DFT results

According to r2SCAN+D3(BJ), Na3SbAs2I2 (space group Fmm2) (remark: doubtful: it includes the strain energy of another functional's geometry) has a formation energy of -0.6 eV/atom.

At the SCAN level, LaGeAlTiO6 (space group F-43m) shows a formation energy of -3.0 eV/atom.

At the LDA level, BaCaPd4As4 (space group I4/mmm) (remark: doubtful: it includes the strain energy of another functional's geometry) shows a formation energy of -0.7 eV/atom.

At the LDA level, Li2TaOsSe6 (space group R3) (remark: doubtful: it includes the strain energy of another functional's geometry) shows a formation energy of -0.5 eV/atom.

According to r2SCAN, Ca2TiSnO6 (space group P4/mmm) has a formation energy of -2.9 eV/atom.

At the PBEsol level, trigonal ScInCu2O4 (space group P-3m1, no. 164) shows a formation energy of -1.8 eV/atom.

According to PBEsol, Fe2SnSi (space group P-6m2) has a formation energy of -0.2 eV/atom.

According to rev-vdW-DF2, monoclinic ordered Sn0.25Ge0.75O (space group Pm, no. 6) has a formation energy of -1.3 eV/atom.

At the PBE level, Sr2ZrTiO6 (space group Fm-3m) shows a formation energy of -3.2 eV/atom.

At the PBEsol level, Al3Sb2As (space group P3m1) shows a formation energy of -0.2 eV/atom.

According to RPBE, monoclinic ordered In0.5Al1.5O3 (space group Cm, no. 8) (remark: doubtful: it includes the strain energy of another functional's geometry) has a formation energy of -2.3 eV/atom.

According to PBEsol, Ba2ZrPbO6 (space group P4/mmm) (remark: doubtful: it includes the strain energy of another functional's geometry) has a formation energy of -2.6 eV/atom.

At the PET-OMat-S (machine-learned potential) level, trigonal ordered GaTe0.5Se0.5 (space group P3m1, no. 156) (remark: doubtful: it includes the strain energy of another functional's geometry) shows a formation energy of -0.4 eV/atom.

At the PBEsol level, monoclinic Ir3RuSi8 (space group C2/m, no. 12) (remark: doubtful: it includes the strain energy of another functional's geometry) shows a formation energy of -0.5 eV/atom.

At the r2SCAN level, cubic SnTl4S4 (space group P-43m, no. 215) (remark: doubtful: it includes the strain energy of another functional's geometry) shows a formation energy of -0.4 eV/atom.

At the PET-OMat-S (machine-learned potential) level, monoclinic CoIrGe2 (space group P2_1, no. 4) shows a formation energy of -0.2 eV/atom.

At the PBEsol level, cubic Ru4LaCe (space group F-43m, no. 216) shows a formation energy of -0.1 eV/atom.

According to AM05, rhombohedral Sn2Cu3Ni3 (space group R-3m, no. 166) (remark: doubtful: it includes the strain energy of another functional's geometry) has a formation energy of -0.1 eV/atom.

According to PBEsol, tetragonal IrPtCoRu (space group P4mm, no. 99) has a formation energy of 0.0 eV/atom.

At the PBE+U level, triclinic CoLiP2O7 (space group P1, no. 1) shows a formation energy of -2.4 eV/atom.

At the PBE level, Lu5Fe2B7 (space group Cmmm) shows a formation energy of -0.1 eV/atom.

At the PET-MAD-S 1.6 (machine-learned potential) level, Cd6S5Se (space group P3m1) shows a formation energy of -0.8 eV/atom.

At the MACE-MPA-0+D3(BJ) (machine-learned potential) level, rhombohedral Ga4P2AsSb (space group R3m, no. 160) shows a formation energy of -0.3 eV/atom.

Experiment gives Hg2Na3 (P42/mnm) a formation enthalpy of -96 kJ/mol, or -0.199 eV/atom (298 K). According to PBE, tetragonal Hg2Na3 (space group P4/mbm, no. 127) has a formation energy of -0.2 eV/atom.